Formula & Symmetry & Theory & Result \\
\hline
RbCd(CO3)F & P-6c2 & r²SCAN & ρ_calc 4.30 g/cc; energy above the convex hull of competing phases -27 meV/atom; E_coh per atom 4.62 eV atom⁻¹ \\
NaCoS2 & Pna2_1, orthorhombic & r2SCAN+rVV10 & ρ_calc 3.05 g/cc; E_coh per atom 3.75 eV atom⁻¹; D(EF) 0.396 per eV per atom \\
nickel orthotitanate & Fd-3m, cubic & r2SCAN+U & ρ_calc 5.23 g/cc; energy above the convex hull of competing phases 3 meV/atom \\
Nb2WC3 & P6_3/mcm, hexagonal & r²SCAN & ρ_calc 9.87 g/cc; energy above the convex hull of competing phases 383 meV/atom; E_coh per atom 7.38 eV atom⁻¹; D(EF) 0.54 per eV per atom \\
LiCoP2O7 & P2_1, monoclinic & r2SCAN+U & ρ_calc 3.13 g/cc; energy above the convex hull of competing phases 6 meV/atom \\
Rb4ZnO3 & P-1, triclinic & PBE & ρ_calc 3.89 g/cc; E_coh per atom 2.87 eV atom⁻¹ \\
Ca4Fe2Al2O11 & C2, monoclinic & r²SCAN & ρ_calc 3.97 g/cc; E_coh per atom 5.65 eV atom⁻¹ \\
HfTeSe & Cm, monoclinic & r2SCAN+rVV10 & ρ_calc 7.47 g/cc; energy above the convex hull of competing phases 12 meV/atom; E_coh per atom 5.22 eV atom⁻¹ \\